Simulation summary

With LAK on r²SCAN geometries, we obtain for an O atom (bonded to 1 Ga and 3 Zn; 3.02 Å from the defect) at interstitial H (charge -1; as H on metal; nearest metals Ga at 1.6 Å, Zn at 2.1 Å, Ga at 3.2 Å, Zn at 3.4 Å and In at 3.7 Å) in reduced-density amorphous InGaZnO$_4$ (ρ = 4.75 g cm⁻³) (remark: such values missed their lab check; a learned potential made the glass; usually not the lowest form at this charge) a NQCC C_Q for ¹⁷O of 1.45 MHz.